Calculated properties

crystal & symmetry & case & method & remark & result \\
\hline
La$_2$Cu$_3$Ga$_6$ & P31m & neutral copper-on-gallium antisite defect (3-fold site), 33-atom supercell, elemental reference states & GGA-PBEsol & - & formation enthalpy 1.00 eV \\
RuAl$_2$ & I4/mmm & antimony dopant on a ruthenium site, 1 in every 9 substituted & r²SCAN & doubtful & unit-cell edge length a 3.212 Å; lattice parameter c 8.345 Å \\
Ta$_2$CoSi$_2$ & C2/m & (100) surface plane, 8.4 Å thick film & r²SCAN & - & calculated bandgap energy 0.00 eV \\
LaYS2 & R-3m & (11-20) surface, 3.9 Å film & r2SCAN+SOC & doubtful: it includes the strain energy of another functional's geometry & surface energy 1.12 J/m2 \\
NbRh$_8$ & I4/mmm & (110) surface plane, 11.4 Å thick film & HSE & - & density of states within about 0.2 eV of the Fermi energy 0.919 states/eV per atom \\
InGeS3 & - & Cd substituting for In in a sheet, 1 in 8 & r²SCAN & - & WF 6.53 eV \\
BaLa$_2$Se$_3$ & P$\bar{3}$m1 & neutral selenium vacancy defect (next to 3 Ba and 3 La), 24 atoms/cell & HSE & - & density of states within about 0.4 eV of the Fermi energy 0.386 states/eV per atom \\
HfWTi$_2$O$_8$ & P$\bar{4}$m2 & nitrogen dopant on an oxygen site (next to 1 Ti and 2 W), 12.5% N doping & WC & - & density of states within about 0.4 eV of the Fermi energy 0.378 states/eV per atom \\
BaMg & Pmma & - & r²SCAN & - & bulk modulus B 17 GPa \\
M'-YTaO4 & P2/c & Cd substituting for Y, 1 in 4 & r2SCAN+rVV10 & - & substitutional energy 9.38 eV \\
Li4NpO5 & I4/m & - & GGA-PBEsol & - & formation energy from the elements -2.43 eV atom⁻¹ \\
BaMg$_2$AgGe & I4mm & tin dopant on a germanium site, 1 in every 5 substituted & LAK & - & density of states within about 0.4 eV of the Fermi energy 0.423 states/eV per atom \\
Ti6O & Cmmm & (100) surface, 8.8 Å film & BEEF-vdW & - & density of states within about 0.2 eV of the Fermi energy 1.358 states/eV per atom \\
Mg$_2$CdZnO$_4$ & Pm & neutral oxygen vacancy defect (site 1 of 8), 64 atoms/cell & RS-DDH & - & calculated widest gap in the density of states around E$_F$ 3.158 eV; calculated energy gap between occupied and unoccupied states 3.158 eV \\
Sr$_2$Ir$_4$SnSb$_3$ & C222 & cadmium dopant on an antimony site (5-fold site), 1 in every 9 substituted & r2SCAN+D3(BJ) & - & density of states within about 0.4 eV of the Fermi energy 0.501 states/eV per atom \\
LaCo$_2$BP & I4mm & neutral cobalt vacancy defect, 25-atom supercell, elemental reference states & r²SCAN & - & formation enthalpy 1.94 eV \\
CoPdNi$_2$Te$_6$ & R3 & - & GGA-PBEsol & - & unit-cell edge length a 6.785 Å; lattice parameter c 15.80 Å \\
SrMgGa4 & P-6m2 & - & r²SCAN & - & density of states within about 0.2 eV of the Fermi energy 0.249 states/eV per atom \\
Heusler Co$_2$MnGa & - & (110) surface plane, 4.0 Å thick film & vdW-DF-cx & - & density of states within about 0.2 eV of the Fermi energy 1.246 states/eV per atom; spin polarization near E$_F$ -24.38 %; largest local spin magnetic moment μ$_{spin}$ 3.204 μ_B \\
Au$_5$In & P2/m & (110) surface plane, 5.7 Å thick film & HSE & - & calculated bandgap energy 0.00 eV \\
VTe$_4$ & P4/nbm & two-dimensional crystal, number of layers: 2 & HSE06+D3(BJ) & - & WF 5.16 eV \\
Ru$_2$CoNi$_3$Al$_6$ & P3m1 & neutral cobalt vacancy defect, 48-atom supercell, elemental reference states & HSE & doubtful: it includes the strain energy of another functional's geometry & formation enthalpy 0.94 eV \\
CaPtP & P-6m2 & (11-20) surface, 16.1 Å film & r2SCAN+D3(BJ)+SOC & - & density of states within about 0.2 eV of the Fermi energy 0.509 states/eV per atom \\
Fe6BSi2 & P31m & neutral Si-on-Fe antisite (14-fold site), 27-atom cell & N12 & - & density of states within about 0.4 eV of the Fermi energy 0.785 states/eV per atom; spin polarization near E$_F$ -44.97 %; net μ$_{spin}$ per cell 30.5 μ_B; largest local spin magnetic moment μ$_{spin}$ 2.081 μ_B \\
La$_8$SbP$_3$Te$_4$ & R$\bar{3}$m & neutral antimony-on-tellurium antisite defect (site 2 of 2), 32-atom supercell, elemental reference states & MACE-MPA-0 (machine-learned potential) & - & formation enthalpy 0.95 eV \\
BaPtBi$_3$ & P1 & - & r2SCAN+SOC & - & density of states within about 0.4 eV of the Fermi energy 0.497 states/eV per atom \\
LaNi$_2$SbN & Cmcm & - & BEEF-vdW & - & cell volume per atom 16.8 Å³ per atom \\
VCu$_2$ & - & slab model of the (101) surface, approximately 10 Å thick, {331} in cubic notation, with silver replacing the outermost copper & GGA-PBEsol & - & net spin moment 0.09 Bohr magnetons per atom \\
SnGeSeTe & P3m1 & neutral tellurium vacancy defect (site 1 of 3), 48-atom supercell, elemental reference states & PET-MAD-S 1.6 (machine-learned potential) & - & formation enthalpy 1.92 eV \\
InS & - & sheet & GGA-PBEsol & - & ionization potential 6.42 eV \\
In3Ga3Al2Sb8 & Cm & Si substituting for Ga (site 1 of 3), 1 in 9 & r²SCAN & doubtful & substitutional energy 1.35 eV \\
K3InP2 & C2/c & S substituting for P, 1 in 8 & optB88-vdW & doubtful: it includes the strain energy of another functional's geometry & substitutional energy -0.95 eV \\